HSE06 on r2SCAN geometries gives an O atom (bonded to 2 Ga and 1 Zn; 3.46 Å from the defect) at an O vacancy (charge +2; the missing O was bonded to 3 Ga; nearest metals Ga at 2.3 Å, Ga at 2.4 Å, Ga at 2.7 Å, Zn at 2.9 Å and Ga at 3.1 Å) in a-GaZnO (Ga:Zn = 2:1) (remark: such values missed their lab check; a learned potential made the glass; includes a lasting rearrangement of the glass) a nuclear quadrupole coupling constant C_Q of ¹⁷O of -6.75 MHz. r2SCAN on r2SCAN+rVV10 geometries predicts that reacted HCl (split into Cl (on La) and H (on O)) on pristine (0001) facet of hexagonal-phase La$_2$O$_3$ (adsorption density 0.83 nm⁻²) (remark: other products may be lower) has an adsorption-induced vacuum level shift ΔE$_{vac}$ (relative to the surface without adsorbate) of 0.43 eV.